Computed values

Cr4MnCoO8 (F-43m, #216), temperature: 300 by Boltzmann equation in r2SCAN+U => mean relative phonon linewidth at 300 K (BTE, r2SCAN+U) 0.50 %, κC/(κP + κC) at T = 300 K (r2SCAN+U phonon BTE) 1.00 %